Calculated properties

compound  space group  system  functional  theoretical HOMO-LUMO energy gap ΔE<sub>HL</sub> [eV]
tetragonal ZrS  I4<sub>1</sub>md  Bi incorporated on the Zr sublattice (BiZr), 1 in every 18 substituted  MS1  0.000